{"formula": "α-cristobalite SiO2(101) with a single-silanol density of 4.9 nm⁻²", "case": "band of the Hf-N stretch of N bonded to two C and Hf (mixed with the skeletal bend at N bonded to two C and Hf; the lower in wavenumber of 2 such; one mode per cell) at the reacting site after the step O-H* + HfCp(NMe2)3 → O-Hf(C5H5)(NMe2)2* + HNMe2, 1.6 nm² surface cell", "xc": "r2SCAN+rVV10", "remark": "the product may have lower forms", "average length of the stretching bonds [angstrom]": 2.104, "Cartesian force constant of the bonded pair projected onto the bond axis [eV/Å²]": 12.1, "proportion of the band due to the named motion [%]": 38}
{"formula": "amorphous oxide of Ga and Zn in the atomic ratio 1:1", "case": "Zn atom (bonded to 4 O; to 5 O without the defect; 2.48 Å from the defect) at interstitial H (charge +1; as a hydroxyl; nearest metals Zn at 2.5 Å, Ga at 2.5 Å, Zn at 2.5 Å, Zn at 2.6 Å and Ga at 2.8 Å)", "xc": "r2SCAN", "remark": "not checked against measurements; a learned potential made the glass; includes a lasting rearrangement of the glass; without the cell's charged background, about 0.2 eV higher per unit of positive charge; with the core hole its sign may differ", "ΔEB(Zn 1s, initial state) with respect to the pristine-film Zn average [eV]": 0.27, "initial-state ΔBE(Zn 1s) vs. the same atom without the defect [eV]": 0.24}
{"formula": "2-atom indium cluster supported on β-Si3N4(10-10) bearing 4.5 NH2 and 4.5 NH per square nanometre", "case": "most stable configuration found, no reaction with the surface", "xc": "HSE06+D3(BJ)//r2SCAN+rVV10", "remark": "the same calculation in r2SCAN+rVV10 missed its lab check", "binding energy per atom relative to isolated adatoms (positive = bound) [eV]": 0.30, "reaction energy for cluster(N) → cluster(N−1) + isolated adatom, all adsorbed [eV]": 0.60, "per-atom atomisation energy of the adsorbed cluster into gas-phase atoms, leaving the clean slab [eV]": 1.36}
{"formula": "hydrolysis of the Si–H bond of the silicon cluster model Si(SiH3)3-H in water", "case": "direct pathway with no adduct intermediate, in pure water, 6 extra water molecules treated explicitly", "xc": "PBE0-D3(BJ)/SMD//B3LYP-D4", "remark": "this method missed its lab check; the change with temperature is unreliable", "decadic logarithm of the Eyring–Polanyi rate per bond in s⁻¹ at 80 °C in neat water": -8.4, "decadic logarithm of the Eyring–Polanyi rate per bond in s⁻¹ at 160 °C in neat water": -6.1}
{"formula": "Re_n (n = 4) on bare rutile-phase TiO2(110)", "case": "most stable configuration found, no reaction with the surface", "xc": "rev-vdW-DF2", "remark": "the same calculation in r2SCAN+rVV10 missed its lab check; rests on an intact structure that is metastable against reacting with the surface; depends on the slab's thickness", "binding energy per atom relative to isolated adatoms (positive = bound) [eV]": 2.01, "reaction energy for cluster(N) → cluster(N−1) + isolated adatom, all adsorbed [eV]": 2.72, "E_form per atom (vs. bulk metal) [eV]": 2.86, "per-atom atomisation energy of the adsorbed cluster into gas-phase atoms, leaving the clean slab [eV]": 5.22, "fragmentation energy into adsorbed clusters of 2 and 2 atoms [eV]": 2.65}
{"formula": "amorphous InGaZnO4 with 6.9 OH/nm²", "case": "band of the O-H stretch of OH bonded to Ga (one mode per cell) at the reacting site after the step O-SiH2(NEt2)* + H2O → O-SiH2(OH)* + HNEt2 (earlier: SiH2(NEt2)2 binds at O-H and loses NEt2 as HNEt2), 1.2 nm² surface cell", "xc": "PBEsol", "remark": "one small patch, and a learned potential made the glass; the product may have lower forms", "average length of the stretching bonds [angstrom]": 0.972}
{"formula": "dinickel silicide", "sg": "Pnma", "case": "Nb diffusion by exchange with a vacancy, replacing nickel, paired with a nickel vacancy, b the shortest and c the longest axis", "xc": "r2SCAN", "remark": "not checked against measurements", "binding energy of the solute–vacancy pair (positive values mean binding) [eV]": 0.28}
{"formula": "reaction SiH3N(CH3)2* → SiH2N(CH3)2* + H* on Si-terminated PtSi(011) (axes b < a < c) precovered with 3.8 N(CH3)2 per nm²", "case": "supercell area of 1.58 nm²", "xc": "RPBE//rev-vdW-DF2", "remark": "it binds differently on the clean surface", "difference in gas-referenced transition-state energy between the covered and clean surfaces (covered − clean) [eV]": 1.90}
{"formula": "surface dissociation step CH3C(CH2)CH3* + * → CH3C(CH2)CH2* + H* on Al/Ru-terminated RuAl(110)", "xc": "rev-vdW-DF2", "remark": "this method missed its lab check", "barrier height from the adsorbed reactant to the transition state [eV]": 0.35, "Ea,app (from the gas-phase reactant) [eV]": -0.93}
{"formula": "rutile TiO2 with 1 Zn substituting for Ti and 1 Zn interstitial per 16 formula units", "case": "lowest-energy arrangement identified, zero stress, space group Cm (No. 8), axes of the ideal rutile cell with a ≤ b", "xc": "LDA", "remark": "the same calculation in PBEsol on the r2SCAN+rVV10 structure missed its lab check; the rutile cell can't hold a distortion that may lower it", "ε∞ along a": 6.96, "electronic dielectric constant ε∞ along b": 6.98, "high-frequency dielectric constant along c": 8.17}
{"formula": "carbon", "sg": "Fd-3m", "case": "N-B pair (N_C–B_C), charge -1, Cs symmetry, atom: the defect's N, with 2 C and 1 B as neighbours", "xc": "r2SCAN", "largest eigenvalue of the on-site force-constant matrix (all other atoms held fixed) [eV/Å²]": 47.4, "on-site force constant along the intermediate principal axis (all other atoms fixed) [eV/Å²]": 46.1, "self-force constant along the softest principal axis with the rest of the lattice frozen [eV/Å²]": 27.8}
{"formula": "the aqueous cleavage of the Si-Ge bond of SiH2(GeH3)-GeH3 (a cluster model of SiGe) by HF2⁻", "case": "6 further explicit waters, etchant at 1 mol/L, associative path", "xc": "r2SCAN-D4/SMD//B3LYP-D4", "remark": "this method missed its lab check", "Gibbs free energy of the reactant complex relative to the separated reactants at 25 °C [kJ/mol]": 32.0, "free energy of the Si–F bond-forming transition state TS1 relative to the isolated reactants at 25 °C [kJ/mol]": 66.5, "G_rel of the 1st intermediate (adduct, T = 25 °C, referenced to separated reactants) [kJ/mol]": 61.0, "Gibbs free energy of the second intermediate (bond cleaved, new group on the central atom) relative to the separated reactants at 25 °C [kJ/mol]": 89.4, "Gibbs free energy of intermediate 3 (bond cleaved, new group on the central atom) relative to the separated reactants at 25 °C [kJ/mol]": 84.0, "ΔGPC relative to isolated reactants (T = 25 °C) [kJ/mol]": -27.4}